Crystal; Symmetry; Functional; Result
Ca2LaZn2Ga2; R-3m; DFT (r2SCAN); worst-axis ρ0λ 27.4 ×10⁻¹⁶ Ω m²
Sc4Co3Pt; R-3m; DFT (r2SCAN); "average Bader charge of Sc 1.50 e; average Bader charge of Co -1.27 e; average Bader charge of Pt -2.19 e"
KMnZrSe3; Cmcm; r²SCAN+rVV10; "average Bader volume of K 20.8 Å^3; average Bader volume of Mn 13.4 Å^3; average Bader volume of Zr 14.4 Å^3; average Bader volume of Se 33.2 Å^3"
Sr2MgIrO6; Fm-3m; DFT (r2SCAN); me* 0.88 m_0
Hf3Fe8In; R3m; DFT (r2SCAN); density of states at the Fermi level with spin-orbit coupling 0.61 per eV per atom
Ca2Ru2B2C; C2/m; DFT (r2SCAN); "average Bader charge of Ca 1.42 e; average Bader charge of Ru -0.27 e; average Bader charge of B -0.59 e; average Bader charge of C -1.12 e"
Ba2ScGeS5; Cmc2_1; r²SCAN+rVV10; "unscreened plasma frequency 2.26 eV; root-mean-square Fermi velocity 10.9 ×10⁵ m/s; ρ0 × λ 104 ×10⁻¹⁶ Ω m²; smallest intraband plasma frequency 0.07 eV; ωp,max 3.91 eV; ρλ along the most favorable axis 34.8 ×10⁻¹⁶ Ω m²"
Sr2TaMoO6; Fm-3m; hybrid DFT (HSE06); calculated minimum direct energy gap 1.90 eV
Ba3GeN; C2/m; r²SCAN+rVV10; "principal EFG component Vzz at the Ge site 4.85 ×10²¹ V/m²; η of the EFG at Ge 0.02; unsigned quadrupole coupling constant (QCC) of Ge 23.0 MHz; highest NQR transition frequency for Ge 3.83 MHz; principal EFG component Vzz at the N site -0.79 ×10²¹ V/m²; η of the EFG at N 0.77"
BaPbGeS4; P2_1/m; r²SCAN+rVV10; "average Bader volume of Ba 26.9 Å^3; average Bader volume of Pb 24.1 Å^3; average Bader volume of Ge 12.0 Å^3; average Bader volume of S 30.0 Å^3"
Ba2ReO5; Pnma; DFT (r2SCAN); "average Bader charge of Ba 1.61 e; average Bader charge of Re 2.79 e; average Bader charge of O -1.20 e"
K4Ce3PuS8; R-3m; r²SCAN+rVV10; me* 16.00 m_0